Computed values

formula	space group	system	method	remark	result
Mo3NbTi2N6	R3	-	MS-PBEl	-	density of electronic states g(E) within roughly 0.4 eV on either side of the Fermi level 0.339 states/eV per atom
CuPdRbCsCl6	I-4m2	-	DFT (PBEsol)	-	density of electronic states g(E) within roughly 0.4 eV on either side of the Fermi level 0.210 states/eV per atom; ω_max(Γ) of the simulation cell 276.4 cm-1
InAgAu4	C2/m	-	MACE-MPA-0 (machine-learned potential)	-	bulk modulus B 106 GPa
VPd2Au	P4/mmm	-	PET-OMAD-S (machine-learned potential)	-	lowest optical phonon frequency at Γ (imaginary shown as negative) 77.14 cm-1
AlPd7	Fm-3m	-	DFT (PBEsol)	-	average volume per atom 14.4 Å³/atom
MgSr2S3	P-3m1	-	DFT (PBEsol)	-	enthalpy of formation -1.92 eV/atom
TiNi5	Cmmm	-3% uniaxial strain along [001], other dimensions held	r2SCAN meta-GGA	-	density of electronic states g(E) within roughly 0.2 eV on either side of the Fermi level 0.992 states/eV per atom; energy difference ΔE with respect to the unstrained lattice 9.400 meV/atom; uniaxial stress σ (positive in tension) -9.436 GPa
YHBr2	P6_3/mmc	-1.2% (0001) biaxial strain	HSE06+D3	-	calculated band gap 4.69 eV
CdSc3N	Pm-3m	on the lattice of MgSc3N	HSE06 hybrid DFT	without LO-TO splitting	highest Γ-point phonon frequency 405 cm-1
BeSrAsH	P3m1	-	HLE16	-	average ε_∞ 7.593; directionally averaged long-wavelength refractive index 2.756; birefringence (n_e − n_o) -0.252
Cu2PbTe3	Cm	-	r2SCAN meta-GGA	-	lattice parameter a 7.557 Å; unit cell dimension b 13.29 Å; cell length c 4.370 Å; density 6.665 g/cc; mean nearest-neighbor separation 2.628 Å; average distance d_avg from Pb to the 4 nearest atoms 2.968 Å
Ag2BaSi2	I4/mmm	-	BEEF-vdW	-	calculated band gap 0.00 eV
B3P2N	Cmcm	-	rVV10	doubtful: the cells may differ in a second way, such as a distortion that only some of them made, so their differences needn't come from the stated change	calculated band gap 0.00 eV
FeAlSr2O6	Fm-3m	-	PBEsol+SOC	not the ground state	calculated band gap 0.00 eV
Ga2CoNb	P4/mmm	-	OFR2	-	total magnetic moment per atom 0.13 μ_B/atom
Pt3Ru2	R-3m	+2.4% biaxial (0001) strain at constant perpendicular cell length	r2SCAN meta-GGA	-	lowest optical phonon frequency at Γ (imaginary shown as negative) 47.01 cm-1